Calculated properties

the second intermediate in the aqueous cleavage of the Sn-O bond of Sn(OH)3-OGa(OH)2(H2O) (a cluster model of an oxide of In, Ga, Zn or Sn, such as IGZO or ITO) by HF with H3O⁺ (3 further explicit waters, etchant at 1 mol/L, its parts already together, a path on which the metal first binds the new group; at this point: with the bond whole and a new group other than water on the metal) was studied in ωB97M-V/SMD//B3LYP-D4, where its Sn–O(leaving group) Wiberg bond index equals 0.23.